Computed values

We ran r2SCAN with spin-orbit coupling on Li2ZnGeSe4 in #82 and found that its CBM spin splitting (r2SCAN) is 2 meV, its Rashba parameter at the conduction band minimum (r2SCAN) is 0.10 eV Å, its proportion of conduction band edge spin polarization along one axis, r2SCAN meta-GGA is 91 %, its r2SCAN overall share of conduction-band-edge spins along a single axis is 49 % and its valley splitting energy at the top of the valence band with the r2SCAN meta-GGA is 0.000 meV.